Computed values

formula  space group  method  remark  net magnetic moment [μB per atom]
Ga2HfTaN5  Pmn21  r2SCAN meta-GGA  -  0.00
ZrMo2O6  P42/mnm  r2SCAN meta-GGA  -  0.44
T′-phase Nd2CuO4  -  r2SCAN meta-GGA  4f moments left out  0.00
Hf3P4  Pnma  r2SCAN+rVV10  -  0.00
SrCu2O2  I41/amd  r2SCANh  -  0.00
SbB2O2F5  P-1  r2SCAN+rVV10  -  0.00
SrY2NiO5  Pna21  r2SCAN+U  -  0.00
LuVBi2  P4/nmm  r2SCAN+rVV10  the magnetic order is undecided  0.00